[r2SCAN+rVV10] unsupported 6-cation-layer (100) slab cleaved from ferroelectric o-HfO2 (Pca21), polar axis [001], 2 added O (peroxo) per side per 25 Å² cell (remark: the same calculation in HSE06 missed its lab check; the k-mesh can miss a band edge): ionization energy (IE) from the bulk VBM to the mean vacuum level of the two faces = 9.13 eV
[transition-state theory on optB88-vdW//r2SCAN+rVV10] bare TiN(100) surface, reaction [C6H6N]* + MoCp2H2 → H* + [C6H6N]MoH(C5H5)2 (MoCp2H2 = bis(cyclopentadienyl)dihydridomolybdenum) at a full inhibitor layer of aniline (bound by aniline → C6H6N* + ½ H2; 4.5 per nm²), 1.78 nm² surface unit cell, gas-phase pressure of 10 Pa (remark: not checked against measurements; from a constrained structure, not a true saddle; its electronic state is in doubt; with estimated vibrations): log10 of the forward rate constant from the adsorbed state (s⁻¹) at 250 °C = -36.0